DFT results

compound & case & theory & remark & separation between the gadolinium atom and each of its 4 nearest arsenic atoms [Å] & force constant k of the Gd–As stretch (4 nearest As atoms) [eV/Å²] \\
\hline
zinc-blende gallium monoarsenide & Gd at the Ga position, charge-neutral & HSE06 & from a small supercell, whose images affect the defect strongly & 2.72 & 7.7 \\